Calculated properties

Task: estimate the r2SCAN result for a Zn atom (bonded to 4 O; 2.09 Å from the defect) at an O vacancy holding one H (charge +1; as H on metal; the missing O was bonded to 5 Zn; nearest metals Zn at 1.9 Å, Zn at 2.0 Å, Zn at 2.1 Å, Zn at 2.4 Å and Zn at 2.5 Å) in a-InZnO (In:Zn = 1:2) (remark: not checked against measurements; a learned potential made the glass; without the cell's charged background, about 0.2 eV higher per unit of positive charge; with the core hole its sign may differ).
Answer: initial-state Zn 1s binding-energy shift (relative to its element's mean in the defect-free film) 0.26 eV and initial-state Zn 1s binding-energy shift (relative to the same atom without the defect) -0.07 eV

Q: What does r2SCAN give for a Zn atom (bonded to 4 O; 3.35 Å from the defect) at interstitial H (charge +1; as a hydroxyl; nearest metals Ga at 2.5 Å, In at 2.6 Å, Zn at 2.7 Å, In at 2.8 Å and Ga at 2.8 Å) in amorphous In-Ga-Zn-O (In:Ga:Zn = 2:3:1) (remark: not checked against measurements; a learned potential made the glass; without the cell's charged background, about 0.2 eV higher per unit of positive charge; with the core hole its sign may differ)?
A: The initial-state Zn 1s binding-energy shift (relative to its element's mean in the defect-free film) is 0.24 eV and the initial-state Zn 1s binding-energy shift (relative to the same atom without the defect) is 0.07 eV.